Simulation summary

We ran PBEsol on hexagonal Ga6IrTeSe in P-62m and found that its E_f is -0.19 eV per atom.
We ran AM05 on rhombohedral Cd5Se4Te in R3m (remark: doubtful: it includes the strain energy of another functional's geometry) and found that its E_f is -0.48 eV per atom.
When MgCo2Sn in P4/mmm is calculated with MACE-MPA-0 (machine-learned potential), the E_f is -0.02 eV per atom.
We ran PET-MAD-S 1.6 (machine-learned potential) on Pb5Sn2Se7 in Immm and found that its E_f is -0.61 eV per atom.
We ran SevenNet-0 (machine-learned potential) on cubic Sc3Sn in Pm-3m and found that its E_f is -0.50 eV per atom.
We ran r2SCAN on tetragonal MgBePb2P4 in I-4 and found that its E_f is -0.14 eV per atom.
When tetragonal HfGeSi2O8 in I-4m2 is calculated with LAK, the E_f is -2.76 eV per atom.
When hexagonal U2Hf in P6/mmm is calculated with MS1, the E_f is 0.10 eV per atom.
When trigonal Cu5Pt7 in P3m1 is calculated with r2SCAN, the E_f is -0.05 eV per atom.
We ran r2SCAN on tetragonal MgZn2Te3 in I-4m2 (remark: doubtful: it includes the strain energy of another functional's geometry) and found that its E_f is -0.71 eV per atom.
When Ta4MoSi3C8 in P3m1 is calculated with HSE06 (remark: doubtful: it includes the strain energy of another functional's geometry), the E_f is 0.12 eV per atom.
We ran PET-MAD-S 1.6 (machine-learned potential) on hexagonal IrPb in P63/mmc and found that its E_f is 0.20 eV per atom.
When HgZn2S2Te in P3m1 is calculated with AM05 (remark: doubtful: it includes the strain energy of another functional's geometry), the E_f is -0.40 eV per atom.
When tetragonal Ta4RhSi in I422 is calculated with optB86b-vdW, the E_f is -0.41 eV per atom.
We ran PBEsol on AuTaBr6 in R-3 and found that its E_f is -0.77 eV per atom.
We ran PBEsol on NaPb3Ta2O9 in P-3m1 and found that its E_f is -1.89 eV per atom.